DFT results

According to DFT-r2SCAN, Y2AuAl6Si4 (R-3m) has a Drude plasma frequency of 4.07 eV, an rms electron group velocity at EF of 7.60 ×10⁵ m/s, a bulk resistivity × electron mean free path of 23.5 ×10⁻¹⁶ Ω m², a lowest plasma frequency ωp of 1.26 eV, a largest principal plasma frequency of 4.91 eV and a ρλ along the most favorable axis of 16.2 ×10⁻¹⁶ Ω m².
At the DFT-r2SCAN level, La10ZnSi5 (Fmm2) shows a Drude plasma frequency of 1.64 eV, an rms electron group velocity at EF of 1.92 ×10⁵ m/s, a bulk resistivity × electron mean free path of 38.5 ×10⁻¹⁶ Ω m², a lowest plasma frequency ωp of 1.47 eV, a largest principal plasma frequency of 1.77 eV and a ρλ along the most favorable axis of 32.8 ×10⁻¹⁶ Ω m².
At the DFT-r2SCAN level, Nb12RuAl3 (Pmmm) shows a Drude plasma frequency of 2.91 eV, an rms electron group velocity at EF of 2.49 ×10⁵ m/s, a bulk resistivity × electron mean free path of 15.6 ×10⁻¹⁶ Ω m², a lowest plasma frequency ωp of 2.67 eV, a largest principal plasma frequency of 3.22 eV and a ρλ along the most favorable axis of 13.1 ×10⁻¹⁶ Ω m².
According to DFT-r2SCAN, Ti4Au2CN (P-3m1) has a Drude plasma frequency of 3.03 eV, an rms electron group velocity at EF of 3.12 ×10⁵ m/s, a bulk resistivity × electron mean free path of 17.6 ×10⁻¹⁶ Ω m², a lowest plasma frequency ωp of 2.66 eV, a largest principal plasma frequency of 3.19 eV and a ρλ along the most favorable axis of 16.2 ×10⁻¹⁶ Ω m².